Simulation summary

CoRb2F4(114) surface [I4/mmm], RbF-terminated, with half a layer of F and Co beneath, from the bulk band edges
functional: HSE06
electron affinity: 0.6 eV

NpS2I2 [C2/m]
functional: HSE06
calculated layer band gap: 2.16 eV